First-principles data

Crystal; Case; Theory; Remark; Reverse reaction barrier with respect to separately adsorbed products [eV]
the reaction SiH2I2* → SiH2I* + I* on Ni/Si-terminated NiSi(111) precovered with 1.9 Me-amd per nm²; 1.54 nm² cell, Me-amd: N,N'-dimethylacetamidinate; rev-vdW-DF2; "this method missed its lab check on clean surfaces' barriers; the layer rearranges into a higher form than its reference, and a lower one may exist; the saddle has no imaginary mode on a rigid slab; the search may have missed a lower arrangement of the layer; the barrier may be too low, as DFT didn't follow the whole path"; 1.34
HCOOH(a) → CHOH(a) + O(a) on Ru(0001) precovered with 0.6 p-cymene/nm²; 1.59 nm² cell, cymene: p-cymene; r2SCAN+rVV10//rev-vdW-DF2; "the same calculation in rev-vdW-DF2 missed its lab check on clean surfaces' barriers; an adsorbed state may be short-lived"; 1.19